DFT results

| Formula | Space group | measured | Theory | Result |
|---|---|---|---|---|
| SrFeBP2O8(OH)2 | C2/c, monoclinic | - | r2SCAN+U | largest spin moment within a sphere 4.07 μB; mean spin splitting in the top 1 eV of filled states 0.031 eV; mean spin splitting in the bottom 1 eV of empty states 0.005 eV; best other order less best altermagnet 0.2 meV per magnetic atom |
| Ag2Ta3TeS6 | Amm2, orthorhombic | - | DFT-r2SCAN | interband ε2 (0.5 eV) 8.3; interband ε2 (0.75 eV) 0.54; interband ε2 (1 eV) 0.71; interband ε2 (1.25 eV) 0.84; interband ε2 (1.5 eV) 5.1; interband ε2 (2 eV) 9.3 |
| GeSb4Se7 | P-3m1, trigonal | - | r2SCAN+rVV10 | bulk modulus 38 GPa |
| RbTaWO6 | Ima2, orthorhombic | RbTaWO6 (Fd-3m): band gap = 3.8 eV (powder) | DFT-HSE06 | computed band gap 4.71 eV |